Calculated properties

hexagonal Ni₄SiP (P6̄) by r²SCAN -> magnetic moment 0.00 μB per atom
ZrBr4 (Pca21) by r2SCAN+rVV10 -> magnetic moment 0.00 μB per atom
Li3SbO3 (R-3) by r²SCAN -> magnetic moment 0.00 μB per atom
C15 LaRh₂ (Fd3̄m) by r²SCAN -> magnetic moment 0.00 μB per atom
trigonal Cs₄PdPtC₄ (P3̄m1) by r2SCAN+rVV10 -> magnetic moment 0.00 μB per atom
orthorhombic Ba₂CdCl₂F₄ (Ccce) by r2SCAN+rVV10 -> magnetic moment 0.00 μB per atom
Os4B5 (P63/mmc) by r²SCAN -> magnetic moment 0.00 μB per atom
SrZnF4 (I41/a) by r2SCAN+rVV10 -> magnetic moment 0.00 μB per atom